formula & space group & case & theory & remark & absorption onset (α = 1 μm⁻¹) with SOC [eV] \\
\hline
orthorhombic SnAs4O12 & Pbcn & gap: HSE06, wavelength: 589, thickness: 500 & r2SCAN with spin-orbit coupling, by independent particles and with the shift to HSE06's gap, where absorption reaches 1 per μm & 0.42 eV above the gap & 4.75 \\
chalcopyrite cadmium silicon arsenide & - & gap: HSE06, wavelength: 589, thickness: 500 & r2SCAN with spin-orbit coupling, by independent particles and with the shift to HSE06's gap, where absorption reaches 1 per μm & - & 1.58 \\